DFT results

A (10-10) slab of Sc4RuCu2Ga (space group R-3m) (slab thickness = 3.9 Å) was studied in r2SCAN meta-GGA, where its ⟨dNN⟩ equals 2.553 Å, its film thickness t from the outermost nuclear positions equals 3.424 Å and its shortest interatomic distance equals 2.358 Å.
Within r2SCAN meta-GGA, a (10-10) slab of La2Rh3Ge (space group P63/mmc) (slab thickness = 4.9 Å) is found to have a ⟨dNN⟩ of 2.708 Å, a film thickness t from the outermost nuclear positions of 3.536 Å and a shortest interatomic distance of 2.581 Å.
The (10-11) surface of Mo2Al (space group P-3m1) (6.6 Å film) was studied in r2SCAN meta-GGA, where its ⟨dNN⟩ equals 2.551 Å, its film thickness t from the outermost nuclear positions equals 5.450 Å and its shortest interatomic distance equals 2.409 Å.
A (001)-oriented film of InSe (thickness of about 9 Å, with substitution of the outermost In by Ga) was studied in GGA-PBEsol, where its ⟨dNN⟩ equals 2.658 Å, its thickness t measured between outermost atomic centres equals 5.358 Å and its nearest-neighbour distance from a substitution site to the rest of the slab equals 2.637 Å.
A (001)-oriented film of CaNiIn2 (thickness of about 8 Å, with substitution of the outermost In by Al) was studied in GGA-PBEsol, where its ⟨dNN⟩ equals 2.551 Å, its thickness t measured between outermost atomic centres equals 5.965 Å and its nearest-neighbour distance from a substitution site to the rest of the slab equals 2.415 Å.
A (11-20) slab of KIrSe2 (space group R-3m) (slab thickness = 11.6 Å) was studied in r2SCAN meta-GGA, where its ⟨dNN⟩ equals 2.650 Å, its film thickness t from the outermost nuclear positions equals 10.78 Å and its shortest interatomic distance equals 2.377 Å.
The (100) surface of VRh2Ga (space group I4/mmm) (7.8 Å film) was studied in r2SCAN meta-GGA, where its ⟨dNN⟩ equals 2.550 Å, its film thickness t from the outermost nuclear positions equals 6.335 Å and its shortest interatomic distance equals 2.471 Å.
Within GGA-PBEsol, the (111) surface of Cr2Pt6B (space group Fm-3m) (4.6 Å film) is found to have a ⟨dNN⟩ of 2.229 Å, a film thickness t from the outermost nuclear positions of 2.574 Å and a shortest interatomic distance of 2.116 Å.
Within r2SCAN meta-GGA, a (010) slab of Ta5Sn (space group Cmmm) (slab thickness = 20.5 Å) is found to have a ⟨dNN⟩ of 2.838 Å, a film thickness t from the outermost nuclear positions of 18.23 Å and a shortest interatomic distance of 2.748 Å.
Within GGA-PBEsol, a (101) slab of VIr3In2 (space group P4/mmm) (slab thickness = 11.2 Å) is found to have a ⟨dNN⟩ of 2.610 Å, a film thickness t from the outermost nuclear positions of 10.47 Å and a shortest interatomic distance of 2.433 Å.
The (110) surface of CoPt8 (space group I4/mmm) (11.7 Å film) was studied in r2SCAN meta-GGA, where its ⟨dNN⟩ equals 2.682 Å, its film thickness t from the outermost nuclear positions equals 9.601 Å and its shortest interatomic distance equals 2.639 Å.
Within r2SCAN meta-GGA, a (110) slab of CuAuSn (space group F-43m) (slab thickness = 10.7 Å) is found to have a ⟨dNN⟩ of 2.621 Å, a film thickness t from the outermost nuclear positions of 8.783 Å and a shortest interatomic distance of 2.583 Å.